At the r2SCAN+rVV10 and r2SCAN level, indium zinc sulfide (R3m, #160) (remark: signs depend on the cell's orientation) shows a piezoelectric stress coefficient (e15) of 0.05 C/m², a piezoelectric stress coefficient (e22) of -0.05 C/m², a piezoelectric stress coefficient (e31) of 0.33 C/m² and a piezoelectric stress coefficient (e33) of 1.08 C/m². According to r²SCAN, gittinsite (CaZrSi2O7) (remark: signs depend on the cell's orientation) has a piezoelectric stress coefficient (e14) of 0.59 C/m², a piezoelectric stress coefficient (e16) of 0.43 C/m², a piezoelectric stress coefficient (e21) of 0.05 C/m², a piezoelectric stress coefficient (e22) of -0.12 C/m², a piezoelectric stress coefficient (e23) of -0.25 C/m² and a piezoelectric stress coefficient (e25) of 0.07 C/m².